According to PBEsol, rhombohedral ScTiC2 in R-3m (+2% strain along [0001], no Poisson relaxation) has a density of states within about 0.2 eV of the Fermi level of 0.433 states/eV per atom, a mean Fermi velocity of 5.538 10⁵ m/s, an energy relative to the unstrained cell of 4.163 meV/atom and a uniaxial stress, positive in tension of 6.845 GPa.